Computed values

| Compound | Symmetry | Case | Method | Result |
|---|---|---|---|---|
| cinnabar HgTe | - | - | DFT-r2SCAN | lattice parameter a 4.685 Å; c-axis length 10.41 Å |
| hexagonal WMo2Se2Te4 | P-6m2 | As substituting for Te (site 2 of 2), 1 out of 16 | r²SCAN+rVV10 | lattice parameter a 3.439 Å; c-axis length 21.51 Å; avg. dopant–NN distance (3 neighbors) 2.536 Å; per-atom volume change ΔV/V_0 -0.829 % |
| ordered Hf0.5Zr0.5Zn2 | - | slab model of the (100) surface, film thickness ca. 8 Å, Miller–Bravais indices {11-20} in the underlying hexagonal lattice | DFT-PBEsol | lattice parameter a 6.276 Å; b-axis length 7.369 Å; mean NN distance 2.615 Å; distance between the outermost atomic planes 6.628 Å |
| tetragonal Zr12PdIn3 | P4/mmm | - | DFT-r2SCAN | lattice parameter a 4.438 Å; c-axis length 17.73 Å |